Calculated properties

formula  system  theory  remark  magnitude of the energy change of the defect from one domain to the other [eV]
substitutional Gd on the Hf site with a paired O vacancy at the 180° domain boundary on the (100) plane in polar Pca2₁ Hf₀.₅Zr₀.₅O₂  with the tetragonal pattern reversed and the polar layers in register, cations ordered in planes that alternate along c, charge +1, defect at (0, 0, 0) and (0.25, -0.25, 0.25) of the non-polar parent's cell, 3-fold O site, one defect per 51 Å² of wall  PBEsol on r²SCAN+rVV10 geometries  not checked against measurements; uncorrected for its images' field, which can attract the wall  0.008
substitutional Si on the Hf site with a paired O vacancy at the 180° domain boundary on the (100) plane in polar Pca2₁ HfO₂  with the tetragonal pattern reversed and the polar layers in register, charge 0, defect at (0, 0, 0) and (0.25, -0.25, 0.25) of the non-polar parent's cell, 3-fold O site, one defect per 51 Å² of wall  PBEsol on r²SCAN+rVV10 geometries  not checked against measurements; the defect partly reverses its neighbours  0.023
O_i defect at the (100)-oriented 180° wall in ferroelectric orthorhombic (Pca2₁) HfO₂  with the tetragonal pattern reversed and the polar layers in register, charge -2, defect at (0, 0, 0.5) of the non-polar parent's cell, one defect per 51 Å² of wall  LDA on r²SCAN+rVV10 geometries  not checked against measurements; the interstitial leaves its cage as the wall passes; the defect changes its form as the wall passes; uncorrected for its images' field, which can attract the wall  0.001